Crystal  Space group  Case  Theory  Remark  Result  expt.
fluorite-type CuAl2  Fm-3m, No. 225  at 20 GPa  PBE+D3  -  density of states within about 0.2 eV of the Fermi level 0.259 states/eV per atom; mean Fermi velocity 11.65 10⁵ m/s  -
ZrHfSe2Te2  P2/m, No. 10  +1.2% uniaxial strain along [001]  rVV10  -  density of states within about 0.2 eV of the Fermi level 0.162 states/eV per atom; energy relative to the unstrained cell 0.955 meV/atom; uniaxial stress, positive in tension 0.922 GPa  -
AgNb  P4/mmm, No. 123  +3% biaxial strain in the (001) plane  optB88-vdW  -  density of states within about 0.2 eV of the Fermi level 0.984 states/eV per atom; mean Fermi velocity 5.168 10⁵ m/s  -
theta-TaN  P-6m2  -  DFT-PBE  -  density of states within about 0.2 eV of the Fermi level 0.035 states/eV per atom; shear modulus (Hill average) 239.7 GPa; Young's modulus (Hill average) 582.1 GPa; elastic constant C11 634.3 GPa; elastic constant C12 203.4 GPa; elastic constant C13 144.8 GPa  TaN (hexagonal): Young's modulus = 590 GPa
VTaS8  P422, No. 89  -  DFT-PBE  -  density of states within about 0.2 eV of the Fermi level 0.320 states/eV per atom  -
Pd3Mg3As4  P-43m, No. 215  +1.6% uniaxial strain along [111]  DFT-PBE  -  density of states within about 0.2 eV of the Fermi level 0.535 states/eV per atom  -
Zn2Sn2S3Se  P3m1, No. 156  on the lattice of Hg2Zn2S3Se  DFT (r2SCAN)  -  density of states within about 0.2 eV of the Fermi level 0.061 states/eV per atom  -
Ni2CuO3  P-3m1, No. 164  -  DFT-PBEsol  -  density of states within about 0.2 eV of the Fermi level 0.472 states/eV per atom; spin polarisation near the Fermi level 65.61 %; largest spin moment on one atom 1.257 μB  -
Hf2P3I3  Pm, No. 6  +0.8% biaxial strain in the (001) plane  DFT-PBE  -  density of states within about 0.2 eV of the Fermi level 0.187 states/eV per atom  -
PtCr3  P63/mmc, No. 194  -  AM05  -  density of states within about 0.2 eV of the Fermi level 1.052 states/eV per atom  -
Cd3P2  P-3m1, No. 164  -  PBEsol+D3(BJ)  -  density of states within about 0.2 eV of the Fermi level 0.199 states/eV per atom  -
AgGaOTe  R3m  at 4 GPa  DFT (r2SCAN)  -  density of states within about 0.2 eV of the Fermi level 0.332 states/eV per atom  -
CrW3NbN5  P3m1, No. 156  -  DFT (r2SCAN)  -  density of states within about 0.2 eV of the Fermi level 0.481 states/eV per atom; spin polarisation near the Fermi level 16.97 %  -
Cu3Au7  C2, No. 5  -  LDA (VWN)  -  density of states within about 0.2 eV of the Fermi level 0.322 states/eV per atom  -
Ag  Fm-3m  -  MS2  doubtful  density of states within about 0.2 eV of the Fermi level 0.260 states/eV per atom  -
SnTiSe4  -  sheet, +4.8% biaxial strain in its plane  LDA (VWN)  doubtful  density of states within about 0.2 eV of the Fermi level 0.375 states/eV per atom  -
AlAgPtRu2  I4mm, No. 107  on the lattice of Ru2PtCuAl  DFT (r2SCAN)  -  density of states within about 0.2 eV of the Fermi level 0.824 states/eV per atom  -
CuCoHf4  C2/m, No. 12  +1.5% uniaxial strain along [010]  DFT-PBE  -  density of states within about 0.2 eV of the Fermi level 0.784 states/eV per atom; spin polarisation near the Fermi level 8.48 %; largest spin moment on one atom 0.772 μB; energy relative to the unstrained cell 1.966 meV/atom; uniaxial stress, positive in tension 2.224 GPa  -
Pt6ZrCaB  P4mm, No. 99  -  WC  -  density of states within about 0.2 eV of the Fermi level 0.281 states/eV per atom  -
CuPbSrO3  Imm2, No. 44  -  PBE+D3  -  density of states within about 0.2 eV of the Fermi level 0.131 states/eV per atom  -
GaMo2C MAX phase  P63/mmc, No. 194  +2.4% biaxial strain in the (0001) plane  DFT-PBEsol  -  density of states within about 0.2 eV of the Fermi level 0.576 states/eV per atom; mean in-plane stress, positive in tension 5.120 GPa  -
Ni2Ge  P63/mmc  on the lattice of Ni2In  DFT (LDA)  -  density of states within about 0.2 eV of the Fermi level 0.721 states/eV per atom; largest spin moment on one atom 0.000 μB  -
Hg2CoHf3Y3  Amm2, No. 38  -  DFT-PBEsol  -  density of states within about 0.2 eV of the Fermi level 1.267 states/eV per atom  -
HfTi3Si4  Pm  +2% biaxial strain in the (001) plane  DFT (r2SCAN)  -  density of states within about 0.2 eV of the Fermi level 0.270 states/eV per atom  -